Computed values

Crystal	Case	Functional	Remark	Result
an isolated pair of neutral H and Y atoms	lowest electronic state found, relative to the separate atoms	scalar-relativistic PBE0	not checked against measurements	V(r = 0.25 Å) 516.2 eV; V(r = 0.3 Å) 355.7 eV; V(r = 0.35 Å) 257.8 eV; V(r = 0.4 Å) 192.1 eV; V(r = 0.45 Å) 145.2 eV; V(r = 0.5 Å) 110.5 eV
isolated system of one neutral germanium atom and one neutral tungsten atom	lowest state found, referenced to the free atoms	scalar-relativistic PBE0	not checked against measurements	V(r = 0.8 Å) 469.4 eV; V(r = 0.9 Å) 285.4 eV
an isolated pair of neutral Ca and Ge atoms	lowest electronic state found, relative to the separate atoms	scalar-relativistic MP2	not checked against measurements	V(r = 1.8 Å) 4.841 eV; V(r = 2 Å) 2.465 eV; V(r = 2.2 Å) 0.526 eV; V(r = 2.4 Å) -0.594 eV
an isolated pair of neutral C and Pt atoms	lowest electronic state found, relative to the separate atoms	scalar-relativistic MP2	not checked against measurements; lacks spin-orbit coupling, which matters here; far from CCSD(T), as second order isn't enough	V(r = 1.4 Å) -5.270 eV; V(r = 1.5 Å) -7.339 eV